Simulation summary

When NbGaO$_4$ [P1, #1] (P1 chemical order, 65% hetero-pairs) is calculated with GGA-PBEsol (remark: doubtful: it relaxed to a cell whose proportions differ from the given one's by over 8%), the heat of formation is -2.39 eV/atom.

When RbKPb2P2 [P3m1] is calculated with GGA-PBEsol, the heat of formation is -0.27 eV/atom.

We ran SevenNet-0 (machine-learned potential) on ZnCoRhTa [I-4m2, #119] and found that its heat of formation is -0.37 eV/atom.

When In2Ge [Fm-3m] is calculated with rSCAN (remark: doubtful: it includes the strain energy of another functional's geometry), the heat of formation is 0.12 eV/atom.

When Ba2TeSeS2 [Pm] is calculated with optB88-vdW (remark: doubtful: it includes the strain energy of another functional's geometry), the heat of formation is -1.62 eV/atom.

We ran AM05 on Ba2Au6MgTl5 [Pm] (remark: doubtful: it includes the strain energy of another functional's geometry) and found that its heat of formation is -0.30 eV/atom.

We ran HSE06 hybrid DFT on InAg$_2$AuSc$_4$ [R-3m, #166] and found that its heat of formation is -0.52 eV/atom.

When Mg$_3$Cd$_3$SSe$_5$ [Cm, #8] is calculated with r2SCAN meta-GGA, the heat of formation is -1.12 eV/atom.

We ran PET-OMAD-S (machine-learned potential) on ZnPbTe$_2$ [I-42d, #122] and found that its heat of formation is -0.21 eV/atom.

We ran GGA-PBEsol on Al$_5$Pt$_4$Ir [P4/mmm, #123] and found that its heat of formation is -0.93 eV/atom.

We ran r2SCAN meta-GGA on Ga$_4$Au$_4$TeSe$_7$ [Pm, #6] (remark: doubtful: it includes the strain energy of another functional's geometry) and found that its heat of formation is -0.39 eV/atom.

We ran r2SCAN meta-GGA on K2CP2 [C2/m] and found that its heat of formation is -0.28 eV/atom.

We ran HSE06 hybrid DFT on ordered PtSi$_{0.5}$Sn$_{0.5}$ [Fdd2, #43] and found that its heat of formation is -0.68 eV/atom.

We ran optB88-vdW on PbIrBaO$_6$ [P312, #149] (remark: doubtful: it includes the strain energy of another functional's geometry) and found that its heat of formation is -1.49 eV/atom.

We ran rVV10 on COSe [R3m] and found that its heat of formation is -0.39 eV/atom.

We ran r2SCAN meta-GGA on In$_5$RuY [P4/mmm, #123] and found that its heat of formation is -0.40 eV/atom.

We ran GGA-PBEsol on La$_2$LuYO$_6$ [P-3m1, #164] and found that its heat of formation is -3.31 eV/atom.

When Zr2NiPd [Pmc21] is calculated with r2SCAN meta-GGA, the heat of formation is -0.54 eV/atom.

We ran GGA-PBEsol on Ag$_5$La [F-43m, #216] and found that its heat of formation is -0.19 eV/atom.

When AlCuNiRh [Pmmm, #47] is calculated with optPBE-vdW, the heat of formation is -0.46 eV/atom.

When SnCd$_4$Ca$_5$ [P4/mmm, #123] is calculated with GGA-PBEsol, the heat of formation is -0.43 eV/atom.

We ran HSE06 hybrid DFT on ZnCd$_7$S$_7$Se [R3m, #160] (remark: doubtful: it includes the strain energy of another functional's geometry) and found that its heat of formation is -0.76 eV/atom.

When SnZrSSe$_3$ [Cm, #8] is calculated with rVV10, the heat of formation is -0.82 eV/atom.

When AlGaFe [Pmmm, #47] is calculated with GGA-PBEsol, the heat of formation is -0.28 eV/atom.